Formula & Symmetry & System & Method & Remark & Result \\
\hline
Ca2AuAg & Fm-3m & Pb substituting for Au, 1 in 8 & r2SCAN & - & near-Fermi-level density of states (DOS, window half-width ≈ 0.4 eV) 0.553 states/eV per atom \\
YAuGe & Cmc21 & - & r2SCAN & doubtful: the average over energy may be far from the value at the Fermi level itself, and can even change the other way & near-Fermi-level density of states (DOS, window half-width ≈ 0.4 eV) 0.415 states/eV per atom \\
Ca2Cu3ZnGe4 (calcium copper zinc germanide) & P-4m2, #115 & neutral interstitial boron (B_i), 30 atoms per supercell & r2SCAN+SOC & - & near-Fermi-level density of states (DOS, window half-width ≈ 0.4 eV) 0.312 states/eV per atom \\
PtNiCuAl3 intermetallic & P3m1, #156 & - & MS-PBEl & - & near-Fermi-level density of states (DOS, window half-width ≈ 0.4 eV) 0.267 states/eV per atom \\
TaNb2MoSe8 (tantalum niobium molybdenum selenide) & Pmm2, #25 & neutral molybdenum antisite on the selenium site (Mo_Se) (site 4 of 4), 24 atoms per supercell & HSE06 & - & near-Fermi-level density of states (DOS, window half-width ≈ 0.4 eV) 0.302 states/eV per atom \\
C11b Ti2Pd & - & - & SOGGA11 & - & near-Fermi-level density of states (DOS, window half-width ≈ 0.4 eV) 0.774 states/eV per atom \\
AgMnTiS4 (silver manganese titanium sulfide) & Imma, #74 & neutral titanium antisite on the manganese site (Ti_Mn), 28 atoms per supercell & r2SCAN & - & near-Fermi-level density of states (DOS, window half-width ≈ 0.4 eV) 0.376 states/eV per atom; DOS spin polarization near EF 9.89 %; total spin moment per cell 4.698 μB; maximum site-projected spin moment 3.824 μB \\
ScPt12Sn3 intermetallic & P4/mmm, #123 & neutral missing tin atom (v_Sn) (site 2 of 2), 32 atoms per supercell & HSE06 & - & near-Fermi-level density of states (DOS, window half-width ≈ 0.4 eV) 0.477 states/eV per atom \\
beta-Ti3Au & Pm-3n, #223 & substitutional palladium on the gold site (Pd_Au), 1/16 substitution & r2SCAN & - & near-Fermi-level density of states (DOS, window half-width ≈ 0.4 eV) 1.000 states/eV per atom \\
Rh3Bi2Se2 & C2/m & P substituting for Se, 1 in 8 & r2SCAN & - & near-Fermi-level density of states (DOS, window half-width ≈ 0.4 eV) 0.472 states/eV per atom \\
HfZr2NbN4 (hafnium zirconium niobium nitride) & P2/m, #10 & substitutional carbon on the nitrogen site (C_N) (next to 2 Hf, 1 Nb and 3 Zr), 1/16 substitution & r2SCAN & - & near-Fermi-level density of states (DOS, window half-width ≈ 0.4 eV) 0.354 states/eV per atom \\
ScTeSe & Cmcm & P substituting for Te, 8.33% P & r2SCAN+SOC & - & near-Fermi-level density of states (DOS, window half-width ≈ 0.4 eV) 0.210 states/eV per atom \\
Ti3Ge (titanium germanide) & I4/mmm, #139 & substitutional silicon on the germanium site (Si_Ge), 1/9 substitution & r2SCAN & - & near-Fermi-level density of states (DOS, window half-width ≈ 0.4 eV) 1.001 states/eV per atom \\
La3GeSe2 & Immm & neutral La vacancy (site 2 of 2), 30-atom cell & rev-vdW-DF2 & - & near-Fermi-level density of states (DOS, window half-width ≈ 0.4 eV) 0.317 states/eV per atom \\
In2SnGeTe4 & P2/m, #10 & - & OFR2 & - & near-Fermi-level density of states (DOS, window half-width ≈ 0.4 eV) 0.411 states/eV per atom \\
Ag3Cu4 intermetallic & R3, #146 & - & SCAN+rVV10 & - & near-Fermi-level density of states (DOS, window half-width ≈ 0.4 eV) 0.273 states/eV per atom \\
IrCo9 intermetallic & P-6m2, #187 & - & HSE06 & doubtful: the cell isn't fully relaxed & near-Fermi-level density of states (DOS, window half-width ≈ 0.4 eV) 0.327 states/eV per atom; DOS spin polarization near EF -14.03 %; maximum site-projected spin moment 2.230 μB \\
TiMoC2 (titanium molybdenum carbide) & R-3m, #166 & - & PBEsol & - & near-Fermi-level density of states (DOS, window half-width ≈ 0.4 eV) 0.348 states/eV per atom \\
Sr2TiAlO6 (strontium titanium aluminum oxide) & Fm-3m, #225 & - & HSE06 & - & near-Fermi-level density of states (DOS, window half-width ≈ 0.4 eV) 0.351 states/eV per atom \\
Au3InSbBi & P2_1/m, #11 & neutral missing bismuth atom (v_Bi), 24 atoms per supercell & PBEsol & - & near-Fermi-level density of states (DOS, window half-width ≈ 0.4 eV) 0.410 states/eV per atom \\
Nb2VAu2 & I4/mmm & - & HSE06 & - & near-Fermi-level density of states (DOS, window half-width ≈ 0.4 eV) 0.543 states/eV per atom \\
Mn3Co2IrSi6 (manganese cobalt iridium silicide) & C2/m, #12 & - & optB88-vdW & - & near-Fermi-level density of states (DOS, window half-width ≈ 0.4 eV) 0.398 states/eV per atom \\
Pu2Zn3Pd intermetallic & R-3m, #166 & - & PBEsol & not the ground state & near-Fermi-level density of states (DOS, window half-width ≈ 0.4 eV) 1.964 states/eV per atom; DOS spin polarization near EF 65.56 %; maximum site-projected spin moment 5.052 μB; alloy formation enthalpy from the Fd-3m parent compounds PuZn2 and PuPd2 -24.76 meV/atom \\
BaCuAs (barium copper arsenide) & P6_3/mmc, #194 & - & LDA & - & near-Fermi-level density of states (DOS, window half-width ≈ 0.4 eV) 0.179 states/eV per atom \\
TiW6 intermetallic & R-3m, #166 & - & r2SCAN+SOC & - & near-Fermi-level density of states (DOS, window half-width ≈ 0.4 eV) 0.458 states/eV per atom \\
Ru2RhAl3 intermetallic & P4/mmm, #123 & substitutional gold on the rhodium site (Au_Rh), 1/4 substitution & rMS-RPBEl & - & near-Fermi-level density of states (DOS, window half-width ≈ 0.4 eV) 0.499 states/eV per atom \\
WRh3 & P63/mmc & Nb substituting for Rh, 1 in 18 & LDA & - & near-Fermi-level density of states (DOS, window half-width ≈ 0.4 eV) 0.763 states/eV per atom \\
Mg2Rh5NiB2 & P4/mbm & neutral Ni vacancy, 40-atom cell & PBEsol & - & near-Fermi-level density of states (DOS, window half-width ≈ 0.4 eV) 0.689 states/eV per atom; DOS spin polarization near EF -14.47 %; maximum site-projected spin moment 0.786 μB \\
Rh2Sb (rhodium antimonide) & Pnma, #62 & - & HSE06 & - & near-Fermi-level density of states (DOS, window half-width ≈ 0.4 eV) 0.476 states/eV per atom \\
V2Rh2In intermetallic & I4/mmm, #139 & - & rev-vdW-DF2 & doubtful: the average over energy may be far from the value at the Fermi level itself, and can even change the other way & near-Fermi-level density of states (DOS, window half-width ≈ 0.4 eV) 0.844 states/eV per atom \\
Pt3Ag2 intermetallic & P1, #1 & neutral missing silver atom (v_Ag) (site 3 of 4), 30 atoms per supercell & r2SCAN & - & near-Fermi-level density of states (DOS, window half-width ≈ 0.4 eV) 0.834 states/eV per atom \\
Fe3Pt2Ni7 intermetallic & P4/mmm, #123 & neutral missing nickel atom (v_Ni) (next to 4 Fe, 6 Ni and 2 Pt), 48 atoms per supercell & BEEF-vdW & - & near-Fermi-level density of states (DOS, window half-width ≈ 0.4 eV) 0.903 states/eV per atom; DOS spin polarization near EF -59.07 %; total spin moment per cell 56.45 μB; maximum site-projected spin moment 3.047 μB \\